Simulation summary

| compound | space group | case | theory | remark | result |
|---|---|---|---|---|---|
| CdHgAsBr | Pmma, No. 51 | isolated sheet, 2-layer-thick film | HSE06+D3 | - | theoretical band gap 1.98 eV |
| SrCd<sub>2</sub>Ge<sub>2</sub> | I4/mmm, No. 139 | (1 0 0) surface, 8.9 Å thick | HSE06 | - | work function 3.32 eV |
| Ca<sub>5</sub>Ir<sub>3</sub>O<sub>12</sub> | P-62m, No. 189 | - | BLYP | - | density of states within about 0.4 eV of the Fermi level 0.543 states/eV per atom |
| BaHfSe<sub>3</sub> | P-1, No. 2 | - | HSE06 | - | theoretical band gap 0.90 eV |
| ordered Sn<sub>0.75</sub>Ge<sub>0.25</sub>S<sub>0.25</sub>Se<sub>1.75</sub> | P3m1, No. 156 | Bi<sub>Se</sub> center (site 6 of 7), 1 of 21 replaced | HSE06+D3(BJ) | - | theoretical gap between filled and empty levels 0.000 eV |
| YNbO4 | P2/c | (010) surface, 10.8 Å film | MACE-MPA-0 (machine-learned potential) | - | surface energy 1.09 J/m² |
| Ti<sub>10</sub>Sn<sub>7</sub> | P-31m, No. 162 | - | r2SCAN | - | lattice constant a 8.197 Å; lattice constant c 5.580 Å |
| TaW | Fd-3m, No. 227 | (3 1 1) surface, 5.8 Å thick | HISS | doubtful: it includes the strain energy of another functional's geometry | surface energy 3.96 J/m² |
| MgScAu<sub>2</sub> | P6<sub>3</sub>/mmc, No. 194 | (11-20) surface, 11.3 Å thick | HSE06 | - | density of states within about 0.2 eV of the Fermi level 0.544 states/eV per atom |
| ScBiO3 | Pnma | (100) surface, 11.7 Å film | r2SCAN | - | theoretical band gap 2.70 eV |
| La<sub>2</sub>Ag<sub>3</sub>GaAl<sub>4</sub> | P-4m2, No. 115 | Pb<sub>Ga</sub> center, 1 of 4 replaced | HSE06 | - | substitution energy 0.53 eV |
| ordered YAl<sub>0.75</sub>Ga<sub>0.25</sub>O<sub>3</sub> | P-1, No. 2 | - | HSE06+BSE | - | refractive index at 589 nm with excitons 2.038 |
| Ti2As | I4/mmm | (001) surface, 14.1 Å film | LDA | doubtful: it includes the strain energy of another functional's geometry | surface energy 1.75 J/m² |
| NbCuIn<sub>2</sub> | P4/mmm, No. 123 | Ti<sub>Nb</sub> center, 1 of 8 replaced | r²SCAN+SOC | - | substitution energy -0.54 eV |
| In<sub>2</sub>GaAl<sub>3</sub>As<sub>6</sub> | P1, No. 1 | Si<sub>Ga</sub> center, 1 of 4 replaced | PBEsol | doubtful | substitution energy 1.21 eV |
| AcCN2F | P21/m | neutral C interstitial, 40-atom cell | r²SCAN+rVV10 | - | net spin moment of the cell 2 μB; largest spin moment on one atom 0.290 μB |
| MnGa<sub>4</sub> | Im-3m, No. 229 | Al<sub>Mn</sub> center, 1 of 8 replaced | r²SCAN+rVV10 | - | substitution energy 3.06 eV |
| Ti2CuAu3 | P4mm | - | r2SCAN | - | theoretical band gap 0.00 eV |
| GeSi5 | Pm | Al substituting for Ge, 1 in 8 | HSE06 | - | theoretical widest gap near the Fermi level 0.680 eV; theoretical gap between filled and empty levels 0.000 eV |
| RuPt<sub>2</sub> | I4/mmm, No. 139 | - | rev-vdW-DF2 | - | density of states within about 0.2 eV of the Fermi level 1.458 states/eV per atom; mean Fermi velocity 3.874 10⁵ m/s |
| Ba3NiO4 | R-3c | - | r²SCAN0 | - | net spin moment of the cell 8 μB; largest spin moment on one atom 1.626 μB |
| Fe<sub>9</sub>Ge | C2/m, No. 12 | - | PBEsol | - | energy of formation -0.06 eV per atom |
| orthorhombic InVO<sub>4</sub> | - | Se<sub>V</sub> center, 1 of 6 replaced | PBEsol | - | theoretical gap between filled and empty levels 0.295 eV |
| Cd<sub>2</sub>OS | Cm, No. 8 | neutral V<sub>O</sub> center (site 1 of 2), 32-atom host supercell, chemical potentials taken from the elemental phases | PBEsol | - | defect formation energy 2.64 eV |